Computed values

crystal & symmetry & system & functional & V$_{avg}$ (vs. Li, lower cutoff 0.05 V) [V] & capacity for lithium uptake on discharge to 0.05 V [mAh/g] & ΔV/V (Li half-cell, discharged to 0.05 V) [%] \\
\hline
orthorhombic KTl$_2$CuO$_2$ (potassium thallium copper oxide) & Pnnm & metal: Li, role: anode & r2SCAN+rVV10 & 0.71 & 625 & 148 \\